DFT results

| formula | symmetry | functional | birefringence | optical refractive index | observed |
|---|---|---|---|---|---|
| hafnon (hafnium silicate) | - | HSE06, of the electrons alone, at long wavelengths | 0.056 | 1.880 | - |
| TaO4Cl | Pm | r²SCAN, of the electrons alone, at long wavelengths | 0.543 | 2.028 | - |
| BiAgRb2Br6 | I4/m | r²SCAN, of the electrons alone | 0.023 | 2.089 | - |
| Pd2TeCl2 | Ibam | r²SCAN, of the electrons alone | 1.377 | 2.949 | - |
| LiScS2O8 | R3 | r²SCAN, of the electrons alone, at long wavelengths | 0.037 | 1.581 | LiScS2O8 (phase not stated): refractive index = 1.55 (single crystal, at 589 nm, greatest principal value) |
| Hg2P3Cl | C2/c | r²SCAN, of the electrons alone, at long wavelengths | 0.214 | 3.164 | - |
| FLiBe | Cmcm | r²SCAN, of the electrons alone, at long wavelengths | 0.010 | 1.273 | Li2BeF4 (rhombohedral, R-3): size of the birefringence = 0.006, refractive index = 1.3 |
| Al(N3)Cl2 | C2/m | r²SCAN, of the electrons alone, at long wavelengths | 0.330 | 1.710 | - |
| NiScAs | F-43m | r²SCAN, of the electrons alone, at long wavelengths | 0.000 | 3.989 | - |
| Zr2PbBaO6 | Amm2 | HSE06, of the electrons alone, at long wavelengths | 0.024 | 2.160 | - |
| CdIBr | P3m1 | r²SCAN, of the electrons alone | 0.209 | 2.072 | - |
| mixed-valence perovskite AuCsCl3 | - | r²SCAN, of the electrons alone, at long wavelengths | 1.696 | 3.115 | - |
| magnesium indium selenide | P2_1/m | r²SCAN, of the electrons alone, at long wavelengths | 0.117 | 2.524 | - |
| brannerite-type ZnV2O6 | C2/m | r²SCAN, of the electrons alone, at long wavelengths | 0.313 | 2.371 | - |
| half-Heusler CdLiSb | - | HSE06, of the electrons alone, at long wavelengths | 0.000 | 3.880 | - |
| SrIBr | Pnma | r²SCAN, of the electrons alone, at long wavelengths | 0.002 | 1.981 | - |